{"formula": "MgCd3Hg2S6", "sg": "P3m1", "case": "+1.6% uniaxial strain along [11-20]", "xc": "BEEF-vdW", "strain energy [meV/atom]": 0.827, "applied uniaxial stress (σ > 0 for tension) [GPa]": 0.683}
{"formula": "hafnium dioxide", "sg": "Pca2_1", "case": "ε = -3% along [010], all other strain components zero", "xc": "r2SCAN meta-GGA", "strain energy [meV/atom]": 13.84, "applied uniaxial stress (σ > 0 for tension) [GPa]": -12.99}
{"formula": "AlGa2P3", "sg": "P3m1", "case": "(0001) in-plane biaxial strain of +2%", "xc": "CHGNet 0.3.0 (machine-learned potential)", "strain energy [meV/atom]": 5.164, "direction-averaged in-plane stress σip (positive for tension) [GPa]": 1.842}
{"formula": "3C-SiC", "sg": "F-43m", "case": "+1.5% biaxial strain in the (110) plane, other dimensions held", "xc": "AM05", "strain energy [meV/atom]": 8.151, "direction-averaged in-plane stress σip (positive for tension) [GPa]": 8.266}
{"formula": "CaMg5Se6", "sg": "C2/m", "case": "+1% biaxial (100) strain at constant perpendicular cell length", "xc": "DFT (PBEsol)", "strain energy [meV/atom]": 1.919, "direction-averaged in-plane stress σip (positive for tension) [GPa]": 1.428}
{"formula": "Pb3S4Sn", "sg": "R-3m", "case": "(0001) in-plane biaxial strain of +1.2%", "xc": "DFT-LDA", "strain energy [meV/atom]": 2.018, "direction-averaged in-plane stress σip (positive for tension) [GPa]": 1.097}
{"formula": "Cu3La6Ni", "sg": "Amm2", "case": "uniaxially strained by +0.5% along [010]", "xc": "PET-OMAD-S (machine-learned potential)", "strain energy [meV/atom]": 0.073, "applied uniaxial stress (σ > 0 for tension) [GPa]": 0.185}
{"formula": "Be3SeTe3Zn", "sg": "Pm", "case": "+2% biaxial (100) strain at constant perpendicular cell length", "xc": "DFT (PBEsol)", "strain energy [meV/atom]": 8.011, "direction-averaged in-plane stress σip (positive for tension) [GPa]": 2.773}
{"formula": "tetragonal AISe", "case": "ε = -4.5% along [110], all other strain components zero", "xc": "DFT (PBEsol)", "strain energy [meV/atom]": 13.96, "applied uniaxial stress (σ > 0 for tension) [GPa]": -3.667}
{"formula": "Al2Se5", "sg": "I4/m", "case": "-1% uniaxial strain along [100]", "xc": "AM05", "strain energy [meV/atom]": 0.414, "applied uniaxial stress (σ > 0 for tension) [GPa]": -0.458}
{"formula": "Si2Ti2V", "sg": "P4/mbm", "case": "ε = +1% along [110], all other strain components zero", "xc": "MACE-MPA-0 (machine-learned potential)", "strain energy [meV/atom]": 1.315, "applied uniaxial stress (σ > 0 for tension) [GPa]": 2.852}
{"formula": "KTlSeS", "sg": "Ima2", "case": "+1.5% uniaxial strain along [010]", "xc": "MS-PBEl", "strain energy [meV/atom]": 0.433, "applied uniaxial stress (σ > 0 for tension) [GPa]": 0.351}
{"formula": "CdMgSTe", "sg": "R3m", "case": "(0001) in-plane biaxial strain of +1%", "xc": "PET-OMAD-S (machine-learned potential)", "strain energy [meV/atom]": 1.590, "direction-averaged in-plane stress σip (positive for tension) [GPa]": 0.866}
{"formula": "Pd5Ru", "sg": "P-62m", "case": "uniaxially strained by +3% along [11-20]", "xc": "MACE-MPA-0 (machine-learned potential)", "strain energy [meV/atom]": 5.799, "applied uniaxial stress (σ > 0 for tension) [GPa]": 4.008}
{"formula": "HgSSeZn", "sg": "P3m1", "case": "(0001) in-plane biaxial strain of +3%", "xc": "AM05", "strain energy [meV/atom]": 11.74, "direction-averaged in-plane stress σip (positive for tension) [GPa]": 2.571}
{"formula": "Pb4Se2SnTe3", "sg": "R3m", "case": "(0001) in-plane biaxial strain of -4.5%", "xc": "HSE06 hybrid DFT", "strain energy [meV/atom]": 30.91, "direction-averaged in-plane stress σip (positive for tension) [GPa]": -3.367}